## amorphous InGaZnO4, O atom (bonded to 2 In, 1 Ga and 1 Zn; 3.38 Å from the defect) at interstitial H (charge -1; as a hydroxyl; nearest metals Zn at 2.2 Å, Zn at 2.4 Å, In at 2.8 Å, Ga at 2.9 Å and Zn at 3.1 Å)
LAK on r2SCAN geometries results
remark: such values missed their lab check; a learned potential made the glass; metals trap two of the electrons, and in HSE06 such forms are almost never as stable as charge +1; includes a lasting rearrangement of the glass
¹⁷O quadrupolar coupling constant C_Q: 3.36 MHz